Calculated properties

diamond cubic Si (Fd-3m), vacancy of Si, charge -1, spin 1/2, about C2v symmetry, nucleus: Si with 3 Si at 2.35 to 2.40 Å, with the most spin, mean of 2 alike
functional: DD-PBE0 on HSE06 geometries
remark: not the lowest state that a search found; the ground state is unsure; the isotropic part lacks core polarization
isotropic ²⁹Si hyperfine coupling a: -337 MHz
axial ²⁹Si hyperfine coupling b (A∥ = a + 2b): -22.7 MHz

[1$\bar{1}$0]-tilt symmetric (118) grain boundary in WSi$_2$ (C11b structure)
functional: r²SCAN
remark: not checked against measurements
grain boundary energy: 2.327 J/m²
excess volume per area: 0.34 Å

1L CuInP$_2$S$_6$ (CuInP$_2$S$_6$ structure type), at +4% biaxial strain, uniform polarization reversal at fixed lattice, at the transition state
functional: r2SCAN+rVV10
remark: not checked against measurements
shortest In-S distance (In with 6 neighbors): 2.61 Å
longest In-S distance (In with 6 neighbors): 2.76 Å
shortest Cu-S distance (Cu with 6 neighbors): 2.31 Å
longest Cu-S distance (Cu with 6 neighbors): 3.48 Å

pristine TiN(100), inhibitor layer of butyl(dimethylamino)dimethylsilane (bound by SiMe2(nBu)(NMe2) → SiC8H20N* + ½ H2), inhibitor coverage 0.6 nm⁻² (molecules), 1.78 nm² cell
functional: r2SCAN+rVV10
remark: this layer may not form
mean length of the C-Ti bonds to the surface: 2.21 Å
mean length of the N-Ti bonds to the surface: 2.42 Å
mean Bader charge of a molecule's largest adsorbed fragment: -0.64 e
change in the cell's dipole moment from the uninhibited surface (positive if its positive end points outward): 0.13 e Å

4H-silicon carbide, oxygen–carbon complex (O$_{\mathrm{i}}$–C$_{\mathrm{i}}$), 4H polytype, charge 0, C1 symmetry, local vibrational mode: the highest of 6
functional: HSE06 at r2SCAN's lattice
harmonic wavenumber: 1274 cm-1

the gas-phase dissociative ionization e⁻ + ZrCl3(OMe) → ZrCl3 + OCH3⁺ (rearranged) + 2 e⁻
functional: PBE0-D3(BJ)//ωB97X-D3(BJ)
remark: not checked against measurements
thermochemical threshold energy at 0 K: 12.19 eV

gas-phase dissociative electron attachment e⁻ + Mo(NtBu)(NH2) → Mo(NtBu) + NH2⁻
functional: ωB97M-V//ωB97X-D3(BJ)
remark: not checked against measurements; a ground state's spin is unsure
thermochemical threshold energy at 0 K: 3.30 eV

the gas-phase dissociative ionization e⁻ + Si5H12 → Si(SiH3)3 + SiH3⁺ + 2 e⁻
functional: r2SCAN-D4//ωB97X-D3(BJ)
remark: not checked against measurements
thermochemical threshold energy at 0 K: 11.24 eV

Ti(NMe2)4 adsorbed on β-Si3N4(0001) with 6.0 OH and 6.0 NH per nm², adsorbed as the whole molecule, 0.67 per square nanometre
functional: HSE06-D3//r2SCAN+rVV10
remark: not checked against measurements; the surface is metastable, as it has a lower form; at best metastable, as a reacted form is lower in r2SCAN+rVV10
adsorption energy (negative if bound): -0.99 eV

am-In$_2$O$_3$, O atom (neighbours In at 2.08 Å (which has 5 O), In at 2.09 Å (6 O), In at 2.21 Å (5 O); 3.62 Å from the defect) at an O vacancy holding one H (charge +1; as H on metal; the missing O was bonded to 3 In; nearest metals In at 2.1 Å, In at 2.3 Å, In at 3.1 Å, In at 3.7 Å and In at 3.9 Å)
functional: r²SCAN
remark: not checked against measurements; a learned potential made the glass; includes a lasting rearrangement of the glass; without the cell's charged background, about 0.2 eV higher per unit of positive charge; with the core hole its sign may differ
initial-state O 1s binding-energy shift (relative to its element's mean in the defect-free film): -0.23 eV
initial-state O 1s binding-energy shift (relative to the same atom without the defect): -0.46 eV

wurtzite zinc(II) oxide (P6$_3$mc, No. 186), palladium-for-zinc substitution, total magnetic moment 3 μB for q = +1 and 2 μB for q = 0
functional: DD-r2SCAN
remark: such barriers missed their lab check, and real ones can be far lower
Marcus capture barrier (electron capture at charge +1): 0.32 eV
classical capture barrier from the configuration-coordinate curves (hole capture at charge 0): 0.19 eV
Marcus capture barrier (hole capture at charge 0): 0.13 eV

palladium silicide (P$\bar{6}$2m, No. 189), stoichiometric composition
functional: RPBE + transition-state theory with r2SCAN vibrations
remark: the same calculation in r2SCAN missed its lab check on diffusion in compounds; the vibrations may not be converged with the k-points; the crystal distorts easily, so it may depend on the cell; may be far off, as the crystal is nearly unstable; a lower path may exist
log10 of the net-transport (not tracer) diffusivity of Pd in cm²/s at 100 °C (in the basal plane): -16.9
log10 of the net-transport (not tracer) diffusivity of Pd in cm²/s at 300 °C (in the basal plane): -13.1
log10 of the net-transport (not tracer) diffusivity of Pd in cm²/s at 400 °C (in the basal plane): -12.0